First-principles data

At the r2SCAN level, RbMnTc2O8 (space group P-3) shows a ⟨q_Bader⟩(Rb) of 0.90 e, a ⟨q_Bader⟩(Mn) of 1.69 e, a ⟨q_Bader⟩(Tc) of 2.48 e and a ⟨q_Bader⟩(O) of -0.94 e.

At the r2SCAN level, the platinum antimonide Pt3Sb (space group Cmmm) shows a Pt-5d N(EF) per eV per Pt atom of 0.60, a Sb-5s N(EF) per eV per Sb atom of 0.060 and a Sb-5p N(EF) per eV per Sb atom of 0.38.